In the lab, BaCrO4 (Pnma) shows a band gap of 2.6 eV. Calculations on BaCrO4 in Cmcm with HSE06 yield a calculated smallest direct gap of 4.151 eV.
With GGA-PBEsol, we obtain for the (100) surface plane of AgCd<sub>2</sub>AlSe<sub>4</sub> in I-42m (15.0 Å thick film) a calculated smallest direct gap of 1.044 eV.
Calculations on Rb<sub>2</sub>YScS<sub>4</sub> in P-3m1 with HSE06 yield a calculated smallest direct gap of 3.718 eV and a harmonic mean of the directional hole effective masses of 0.644 m_0.
With TASK, we obtain for the (110) surface plane of Ba<sub>2</sub>SeTe in P4/mmm (16.9 Å thick film) a calculated smallest direct gap of 3.148 eV.
Calculations on the (010) surface plane of In<sub>2</sub>SnTeO<sub>8</sub> in Cmmm (10.5 Å thick film) with HISS+SOC yield a calculated smallest direct gap of 3.680 eV.
Calculations on a nanosheet of MoSeTe in P6<sub>3</sub>mc (1L nanosheet) with rev-vdW-DF2 yield a calculated smallest direct gap of 1.329 eV.
Calculations on Cd3Zn2S3Te2 in I-4m2 with HSE06 yield a calculated smallest direct gap of 1.485 eV.
With r²SCAN, we obtain for NaH<sub>3</sub>ZnO<sub>3</sub> in P4<sub>2</sub>bc a calculated smallest direct gap of 3.918 eV.
Calculations on the (010) surface of Cs2CaClI3 in Immm (12.1 Å film) with r²SCAN yield a calculated smallest direct gap of 4.548 eV.
Calculations on Cd<sub>2</sub>Zn<sub>2</sub>S<sub>3</sub>Se in R3m with HSE06 yield a calculated smallest direct gap of 2.175 eV.
With HISS, we obtain for the (11-20) surface of CaPdSeO6 in P312 (5.0 Å film) a calculated smallest direct gap of 3.191 eV.
Calculations on the (010) surface plane of In<sub>5</sub>PAs<sub>3</sub>Sb in Imm2 (8.7 Å thick film) with TM yield a calculated smallest direct gap of 0.823 eV.
Calculations on AcScTeO6 in P312 with HSE06 yield a calculated smallest direct gap of 4.878 eV.
With PBEsol+D3(BJ), we obtain for the (100) surface plane of SnGe<sub>4</sub>C in I-4m2 (3.8 Å layer with hydrogen surface passivation) (remark: doubtful: the gap is so narrow that the bands may be crossed or inverted) a calculated smallest direct gap of 0.109 eV.
Calculations on SnGeSe<sub>4</sub> in C2/c with r²SCAN yield a calculated smallest direct gap of 0.631 eV.
Calculations on a nanosheet of Ge<sub>2</sub>O<sub>3</sub> in R-3 (1L nanosheet) with GW (G0W0@PBEsol) yield a calculated smallest direct gap of 6.444 eV.
With sX-LDA, we obtain for the (010) surface plane of Ba<sub>2</sub>GeBi<sub>2</sub> in C2/m (9.2 Å thick film) (remark: doubtful: the gap is so narrow that the bands may be crossed or inverted) a calculated smallest direct gap of 0.201 eV.
Calculations on the (11-20) surface plane of Hg<sub>2</sub>Zn<sub>2</sub>SeTe<sub>3</sub> in P3m1 (8.7 Å thick film) with HSEsol yield a calculated smallest direct gap of 1.802 eV.
With HISS+SOC, we obtain for the (110) surface plane of Bi<sub>2</sub>OSF<sub>2</sub> in Pmc2<sub>1</sub> (3.4 Å thick film) a calculated smallest direct gap of 2.808 eV.
With TASK, we obtain for the (100) surface plane of HfGeO<sub>4</sub> in P4/nbm (12.7 Å thick film) a calculated smallest direct gap of 5.289 eV.
With BEEF-vdW, we obtain for the (11-20) surface plane of AlBNP in P3m1 (4.7 Å thick film) a calculated smallest direct gap of 1.689 eV.
Calculations on the (100) surface plane of Cd<sub>3</sub>Hg<sub>2</sub>Te<sub>5</sub> in Imm2 (4.6 Å thick film) with HSE06 yield a calculated smallest direct gap of 2.380 eV.
With HISS, we obtain for ZrSn2S5Se in Cm a calculated smallest direct gap of 1.976 eV.
With HSE06, we obtain for the (110) surface plane of ZrGeO<sub>4</sub> in I4<sub>1</sub>/amd (7.1 Å thick film) a calculated smallest direct gap of 5.260 eV.